DFT results

Compound & Space group & Theory & Volume per atom [Å3/atom] \\
\hline
TiCu$_3$ & P6$_3$/mmc & r²SCAN & 13 \\